Simulation summary

orthorhombic CdSnSbAs (space group I212121)
functional: r2SCAN+rVV10
remark: 44% if the elements aren't told apart
share of the equilibrium shape on its main form of face: 28 %

monoclinic Cu2CdSiSeS3 (space group Cm)
functional: r2SCAN+rVV10
share of the equilibrium shape on its main form of face: 25 %

V7Ga (space group I4/mmm)
functional: DFT-r2SCAN
remark: 31% if the elements aren't told apart
share of the equilibrium shape on its main form of face: 19 %

tetragonal MgHf4N5 (space group I4/m)
functional: DFT-PBEsol
remark: 98% if the elements aren't told apart
share of the equilibrium shape on its main form of face: 64.7 %

orthorhombic Sc3Sb2Se (space group Immm)
functional: r2SCAN+rVV10
remark: 100% if the elements aren't told apart
share of the equilibrium shape on its main form of face: 67 %

tetragonal Sc5Sb4Te (space group I4/m)
functional: r2SCAN+rVV10
remark: 100% if the elements aren't told apart
share of the equilibrium shape on its main form of face: 67 %

rhombohedral Ti3Co4Ga (space group R-3m)
functional: DFT-r2SCAN
remark: 65% if the elements aren't told apart
share of the equilibrium shape on its main form of face: 34 %

tetragonal Hf2Zr2O (space group P4/mmm)
functional: DFT-r2SCAN
remark: 49% if the elements aren't told apart
share of the equilibrium shape on its main form of face: 32 %